Computed values

With optB88-vdW//rev-vdW-DF2, we obtain for the reaction RhO(Cp)* → Rh(Cp)* + O* on Rh(111) (remark: the same calculation in rev-vdW-DF2 missed its lab check) an E<sub>TS</sub> − E<sub>IS</sub>, with the adsorbed reactant as initial state of 0.14 eV.
With DFT-r2SCAN, we obtain for ScIr<sub>3</sub>B in No. 221 (DFT-r2SCAN optimised crystal structure) a ballistic conductance per unit area across the (001) plane of 0.552 ×10¹⁵ S/m², a ballistic conductance per unit area across the (110) plane of 0.518 ×10¹⁵ S/m² and a ballistic conductance per unit area across the (111) plane of 0.533 ×10¹⁵ S/m².